Computed values

| Compound | Case | Method | Remark | Initial-state chemical shift of the O 1s binding energy from its mean in the defect-free film [eV] | Initial-state O 1s core-level binding energy shift relative to the same atom in the defect-free structure [eV] |
|---|---|---|---|---|---|
| amorphous InGaZnO4 (a-InGaZnO4) | O atom (bonded to 2 In, 1 Ga and 1 Zn; 3.42 Å from the defect) at an O vacancy holding one H (charge -1; as H on metal; the missing O was bonded to 1 In, 1 Ga and 1 Zn; nearest metals In at 1.8 Å, Zn at 1.9 Å, Ga at 2.1 Å, In at 2.7 Å and In at 3.5 Å) | r2SCAN | not checked against measurements; a learned potential made the glass; it may ionize in a larger cell; metals trap two of the electrons, and in HSE06 such forms are almost never as stable as charge +1; without the cell's charged background, about 0.2 eV higher per unit of positive charge; with the core hole its sign may differ | 0.59 | -0.01 |